DFT results

crystal & symmetry & case & theory & length of the H–Ge bond at the defect center in a supercell of 64 lattice sites with single-k-point sampling [Å] & net integrated spin magnetization [μ_B] \\
\hline
zinc-blende SiGe & F-43m & Ga on Si's site next to interstitial H, an ordered alloy, charge 0, Cs symmetry & r²SCAN & 1.578 & 0 \\